r²SCAN predicts that InAl₂As₃ (Cmc2₁, No. 36) has a largest principal effective mass of holes of 1.09 m₀, a splitting between the top two valence bands at the VBM of 0.01 eV, a smallest separation ΔE_min to the next band for near-edge hole states of 0.00 eV and a magnitude of the exchange splitting of the valence band edge of 0.00 eV. r²SCAN gives Zn₂SnSiP₄ (I4̄, No. 82) a largest principal effective mass of holes of 0.47 m₀, a splitting between the top two valence bands at the VBM of 0.00 eV, a smallest separation ΔE_min to the next band for near-edge hole states of 0.00 eV and a magnitude of the exchange splitting of the valence band edge of 0.00 eV. r2SCAN+rVV10 predicts that K₂Na₂Bi₂Si₂O₇(CO₃)₂ (C2, No. 5) (remark: or more) has a largest principal effective mass of holes of 50 m₀. r2SCAN+rVV10 predicts that Dy₃CdO₂(BH₄)₂Br₄F (Pm, No. 6) (remark: or more) has a largest principal effective mass of holes of 50 m₀.